Computed values

We ran r2SCAN meta-GGA on Ge on Zr's site next to N on O's site in monoclinic ZrO2 (P21/c) (charge +1, on the O site with 3 Zr at 2.05 to 2.16 Å) (remark: such values missed their lab check) and found that its O 1s XPS binding energy shift from the pristine host (initial-state approximation, one atom 2.1 Å away from the defect center) is 2.12 eV, its O 1s XPS binding energy shift from the pristine host (initial-state approximation, one atom 2.2 Å away from the defect center) is 0.45 eV, its O 1s XPS binding energy shift from the pristine host (initial-state approximation, one atom 2.4 Å away from the defect center) is 0.71 eV, its O 1s XPS binding energy shift from the pristine host (initial-state approximation, one atom 2.6 Å away from the defect center) is 0.40 eV, its O 1s XPS binding energy shift from the pristine host (initial-state approximation, one atom 2.8 Å away from the defect center) is -0.56 eV and its oxygen 1s initial-state core-level shift (CLS) in binding energy with respect to the pristine crystal, for the one atom with the lower value among 2 inequivalent types 3.1 Å from the center of the defect is 0.25 eV.

When the Mg–Li complex (Mg_Hf–Li_i) in m-HfO2 (charge -1) is calculated with r2SCAN meta-GGA (remark: such values missed their lab check), the O 1s XPS binding energy shift from the pristine host (initial-state approximation, one atom 2.9 Å away from the defect center) is 0.00 eV, the O 1s XPS binding energy shift from the pristine host (initial-state approximation, one atom 3.0 Å away from the defect center) is -0.07 eV, the O 1s XPS binding energy shift from the pristine host (initial-state approximation, one atom 3.1 Å away from the defect center) is -0.65 eV and the O 1s XPS binding energy shift from the pristine host (initial-state approximation, one atom 3.8 Å away from the defect center) is -0.16 eV.